First-principles data

When a (112̄0)-oriented surface of gallium(III) antimonide (GaSb) in R3̄m, no. 166 (8.7 Å thin film) is calculated with r²SCAN, the ⟨dNN⟩ is 2.545 Å, the z_max − z_min of the slab's atomic positions is 7.120 Å and the minimum distance between any two atoms is 2.462 Å. When Zn₂Ag₂TeO₆ in C2/m, no. 12 is calculated with GGA-PBEsol, the average volume per atom is 13.9 Å3/atom. We ran GGA-PBEsol on a (101̄0)-oriented BiPd₂ surface in P6̄2m, no. 189 (20.0 Å thin film) and found that its density of states within about 0.2 eV of the Fermi energy is 0.497 states/eV per atom. We ran MACE-MPA-0 (machine-learned potential) on Sn₂Sr₃Ba₃O₂ in R3̄m, no. 166 and found that its average volume per atom is 30.3 Å3/atom. When a neutral V_Co center (site 2 of 3) in Co₄WTi in P6̄m2, no. 187 (36-atom supercell) is calculated with GGA-PBEsol, the density of states within about 0.4 eV of the Fermi energy is 1.474 states/eV per atom, the near-EF spin polarization is -3.64 %, the total spin moment per cell is 6.417 μB and the largest local spin magnetic moment μ_spin is 0.672 μB. We ran r²SCAN on BaAl3GaO7 in P63 and found that its bulk modulus is 164 GPa. When a neutral Pd vacancy (site 2 of 4) in Ca2Pd9Bi in P4/mmm (24-atom cell, from the pure elements) is calculated with r²SCAN, the energy of formation is 0.92 eV. When a Pt_Cu center (site 2 of 6) in In₄Cu₁₅ in P4/mmm, no. 123 (dopant: Pt, 3.33%) is calculated with OFR2, the density of states within about 0.4 eV of the Fermi energy is 0.323 states/eV per atom.